DFT results

Rb2NaLiS2 (P-4m2) by GW (G0W0@HSE06) => calculated smallest direct gap 4.862 eV
Mg2Cd3S5 (Imm2), +1% biaxial strain in the (100) plane by HSE06 => calculated smallest direct gap 2.687 eV